Crystal; System; Method; ⁶⁹Ga quadrupolar coupling constant CQ [MHz]; ∫(ρ↑ − ρ↓) dV over the atom's Voronoi cell [electrons]
alpha-gallium mononitride; N_Ga, charge -1, spin 1/2, about Cs symmetry, nucleus: Ga with 4 N at 1.86 to 1.97 Å, 3.45 Å from the atom with the most spin; DD-PBE0 on HSE06 geometries; -26.9; 0.001